Computed values

| formula | system | theory | remark | Gibbs free energy at 25 °C of the upper point relative to the lower point (points taken from the ωB97M-V barrier) [kJ/mol] |
|---|---|---|---|---|
| aqueous cleavage of the Si-O bond of Si(C(CH3)3)(OH)2-OSiH3 (a cluster model of a low-k film or a silane's monolayer) by water | 3 further explicit waters, in pure water, associative path | B3LYP-D4/C-PCM | this method missed its lab check | 127.2 |
| the aqueous oxidation of the Si-Si bond of SiH3-SiH3 (a cluster model of silicon) by Cl2 | 3 further explicit waters, etchant at 1 mol/L, one-step oxidation | B3LYP-D4/C-PCM | this method missed its lab check | 91.4 |
| wet-etch step in which aqueous H3O⁺ breaks the Si-F bond of Si(SiH3)3-F (a model cluster for silicon previously etched with a halogen) by acid hydrolysis | 4 further explicit waters, etchant at 1 mol/L, associative path | B3LYP-D4/C-PCM | this method missed its lab check; rough, as its top isn't a saddle; probably too high, as the hydronium must stay beside the bond | 81.4 |
| the aqueous cleavage of the Sc-N bond of Sc(OH)F(H2O)-NHSc(OH)2(H2O) (a cluster model of ScN) by H2O2 (keeping its O-O bond) | 3 further explicit waters, etchant at 1 mol/L, a path on which the metal first binds the new group | B3LYP-D4/C-PCM | this method missed its lab check; the metal has fewer neighbors than in many solids, so may react far more easily than its film; the metal may hold too few waters; ωB97M-V's barriers on metals are below measured ones; forms with a further bridge, which can be much lower, were left out | 54.4 |
| the aqueous cleavage of the In-N bond of InCl2(H2O)-NHIn(OH)2(H2O) (a cluster model of InN) by OH⁻ | 3 further explicit waters, etchant at 1 mol/L, hydrolysis | B3LYP-D4/C-PCM | this method missed its lab check; the metal has fewer neighbors than in many solids, so may react far more easily than its film; the metal may hold too few waters; ωB97M-V's barriers on metals are below measured ones; forms with a further bridge, which can be much lower, were left out | 57.0 |
| aqueous-phase attack of the OH⁻ ion that cleaves the Si–N bond of Si(OH)3-NH2 (a cluster representing silicon nitride) | 6 further explicit waters, etchant at 1 mol/L, associative path | B3LYP-D4/C-PCM | this method missed its lab check; ωB97M-V's Si-N barriers are far below those from measured etch rates | 60.0 |
| H3O⁺-assisted cleavage of the Si–N bond of Si(NHSiH3)2F-NHSiH3 (a Si3N4 model cluster) by H3PO4 in water | 3 further explicit waters, etchant at 1 mol/L, its parts already together, associative path | B3LYP-D4/C-PCM | this method missed its lab check; ωB97M-V's Si-N barriers are far below those from measured etch rates | 29.9 |
| attack of F⁻(aq) that cleaves the Zr–O linkage in ZrF3–OSi(OH)3 (a molecular model of zirconium silicate) | 3 further explicit waters, etchant at 1 mol/L, a path on which the metal first binds the new group | B3LYP-D4/C-PCM | this method missed its lab check; rough, as its top isn't a saddle; the metal has fewer neighbors than in many solids, so may react far more easily than its film; the metal may hold too few waters; ωB97M-V's barriers on metals are below measured ones; forms with a further bridge, which can be much lower, were left out | 54.1 |
| cleavage of the Ge-H bond in Ge(GeH3)3-H (Ge cluster model) by aqueous NH2O⁻ | 3 further explicit waters, etchant at 1 mol/L, direct path with no adduct | B3LYP-D4/C-PCM | this method missed its lab check; ωB97M-V's barriers for Ge and SiGe are far above those from measured etch rates | 126.5 |
| the aqueous cleavage of the Si-Si bond of SiH(SiH3)2-SiH3 (a cluster model of silicon) by F⁻ | 6 further explicit waters, etchant at 1 mol/L, direct path with no adduct | B3LYP-D4/C-PCM | this method missed its lab check | 128.3 |
| the aqueous cleavage of the Ga-N bond of Ga(OH)2(H2O)-NHGa(OH)2(H2O) (a cluster model of GaN) by NH3 | 3 further explicit waters, etchant at 1 mol/L, a path on which the metal first binds the new group | B3LYP-D4/C-PCM | this method missed its lab check; the metal has fewer neighbors than in many solids, so may react far more easily than its film; the metal may hold too few waters; ωB97M-V's barriers on metals are below measured ones; forms with a further bridge, which can be much lower, were left out | 57.3 |
| aqueous-phase Si-O bond breaking of the silylated oxide or low-k film cluster model Si(CH2Cl)(CH3)2-OSiH3 by F⁻ | 3 further explicit waters, etchant at 1 mol/L, associative path | B3LYP-D4/C-PCM | this method missed its lab check | 99.3 |
| In–N bond cleavage in In(NH2)2(NH3)-NHIn(NH2)2(NH3) (a cluster model of InN) by HF2⁻ in aqueous solution | 3 further explicit waters, etchant at 1 mol/L, a path on which the metal first binds the new group | B3LYP-D4/C-PCM | this method missed its lab check; the metal has fewer neighbors than in many solids, so may react far more easily than its film; the metal may hold too few waters; ωB97M-V's barriers on metals are below measured ones; forms with a further bridge, which can be much lower, were left out | 51.8 |
| aqueous-phase scission of the indium–oxygen bond in In(OH)F(H2O)-OIn(OH)2(H2O) (a molecular model for In2O3) by H3PO4 | 3 further explicit waters, etchant at 1 mol/L, a path on which the metal first binds the new group | B3LYP-D4/C-PCM | this method missed its lab check; the metal has fewer neighbors than in many solids, so may react far more easily than its film; the metal may hold too few waters; ωB97M-V's barriers on metals are below measured ones; forms with a further bridge, which can be much lower, were left out | 43.4 |
| Cd(OH)(H2O)2-SeH + Br2 reaction in water (Cd–Se bond oxidation, cluster model of CdSe) | 3 further explicit waters, etchant at 1 mol/L, multistep oxidation | B3LYP-D4/C-PCM | this method missed its lab check; rough, as its top isn't a saddle; the metal has fewer neighbors than in many solids, so may react far more easily than its film; the metal may hold too few waters; ωB97M-V's barriers on metals are below measured ones | 10.2 |
| H3PO4-mediated Ge–O bond cleavage in Ge(GeH3)2(OH)–OGeH3 in water, a cluster model of germanium's native oxide | 3 further explicit waters, etchant at 1 mol/L, associative path | B3LYP-D4/C-PCM | this method missed its lab check | 25.0 |